Simulation summary

formula & symmetry & system & functional & remark & result \\
\hline
MoNa$_2$O$_2$Te$_2$ & #15 & - & DFT-r2SCAN & - & mean electron effective mass 2.57 m_e \\
NaBSiS$_4$ & #82 & - & LAK & doubtful: it includes the strain energy of another functional's geometry & formation energy -0.8 eV/atom \\
TiCdSeO$_6$ & #149 & in the CdTiTeO$_6$ lattice & DFT-HSE06 & - & computed smallest direct gap 3.333 eV \\
InLa$_2$MgN & #123 & - & DFT-PBEsol & - & phonon-limited resistivity at 300 K 47 μΩ cm \\